Computed values

Crystal, Space group, Case, Theory, Remark, Result
rhombohedral Sn3PtS8, R-3m, "atomically thin sheet, 1 layer", LAK, -, electron affinity χ 4.89 eV
hexagonal Co (0001) surface, P6/mmm, 10.4 Å film, HISS, "doubtful: the cells may be in different spin or electronic states, so their differences needn't come from the stated change", electronic density of states near the Fermi level (within about 0.2 eV) 0.118 states/eV per atom; near-E_F spin polarization 96.01 %; maximum atom-resolved spin moment 2.188 Bohr magnetons
Sc3ZnN2, P63/mmc, -, PBEsol, -, electronic density of states near the Fermi level (within about 0.4 eV) 0.514 states/eV per atom
monoclinic Y6PtTe3S2, C2/m, "Br_{Te} defect (site 1 of 2), 1 in 12", PBEsol, -, electronic density of states near the Fermi level (within about 0.4 eV) 0.489 states/eV per atom
hexagonal LaRh6Ge3As, P-6m2, "Al_{Ge} defect, 1 in 9", HSE06, -, electronic density of states near the Fermi level (within about 0.4 eV) 0.264 states/eV per atom
monoclinic CaSb7Te6, Cm, middle pair, r2SCAN+rVV10, -, computed highest occupied to lowest unoccupied eigenvalue gap 0.000 eV
BaRuIrGe2, I-4m2, -, vdW-DF2, doubtful: it includes the strain energy of another functional's geometry, enthalpy of formation -0.45 eV atom⁻¹
orthorhombic HfSnO4, Pnc2, -, TPSS, doubtful, hole conductivity effective mass (directional harmonic mean) 2.259 m0
monoclinic Zn3Mo2O9, P21/m, "Bi_{Zn} defect (site 2 of 3), 1 in 6", SOGGA11-X, -, computed maximum gap around the Fermi energy 3.115 eV; computed highest occupied to lowest unoccupied eigenvalue gap 2.649 eV; total spin magnetic moment of the cell 1 Bohr magnetons
rhombohedral CrTiSiN (11-20) surface, R3m, 5.8 Å film, PBEsol, -, magnetic moment 0.24 Bohr magnetons per atom
triclinic TiNb2Mo6, P-1, -, r2SCAN+SOC, doubtful: it includes the strain energy of another functional's geometry, enthalpy of formation -0.10 eV atom⁻¹
orthorhombic BaAu2SnS4, I222, -, PBEsol, -, volume 25.4 A^3/atom
rhombohedral SrS2O6, R3, "atomically thin sheet, 2 layers", rVV10, -, electron affinity χ 3.02 eV
rhombohedral Mg2FeCo3, R-3m, "Ga_{Co} defect, 1 in 12", HSE06, doubtful, substitution energy -0.35 eV
tetragonal MnNi2, I41/amd, -, LDA, doubtful: it includes the strain energy of another functional's geometry, enthalpy of formation -0.03 eV atom⁻¹
hexagonal NpIrSn, P-62m, "Si_{Sn} defect, 1 in 9", PBEsol, -, electronic density of states near the Fermi level (within about 0.4 eV) 2.083 states/eV per atom; near-E_F spin polarization 82.06 %; total spin magnetic moment of the cell 30.14 Bohr magnetons; maximum atom-resolved spin moment 3.282 Bohr magnetons
tetragonal SrLa2Ag, P4mm, "Na_{Sr} defect, 1 in 8", PET-OMAD-S (machine-learned potential), doubtful: it relaxed to a cell whose proportions differ from the given one's by over 8%, substitution energy 0.39 eV
Ti2Pt3Zn2, R-3m, -, LDA, doubtful: it includes the strain energy of another functional's geometry, enthalpy of formation -0.68 eV atom⁻¹
Sr2PdSn3, Fmmm, "Pt substituting for Pd, 1 in 4", PBEsol, -, electronic density of states near the Fermi level (within about 0.4 eV) 0.451 states/eV per atom
Rb4OBr2, I4/mmm, "(100) surface, 13.5 Å film", LDA, -, electron affinity χ 2.15 eV
monoclinic La2Pd2Au3 (001) surface, C2/m, 6.7 Å film, r²SCAN, -, work function 4.65 eV
tetragonal CaNi2SiAs, I4mm, "As_{i}^{×} defect, 25-atom cell", LDA, -, electronic density of states near the Fermi level (within about 0.4 eV) 0.466 states/eV per atom
RbFeSe2, C2/c, "As substituting for Se, 1 in 16", SCAN+rVV10, -, total spin magnetic moment of the cell 1 Bohr magnetons; maximum atom-resolved spin moment 3.453 Bohr magnetons
monoclinic Ba2SnTe3 (001) surface, C2/c, 18.1 Å film, HSE06, -, mean distance to the closest neighbouring atom 3.127 Å; separation of the film's two opposite outermost atomic planes 16.82 Å; shortest interatomic contact 2.932 Å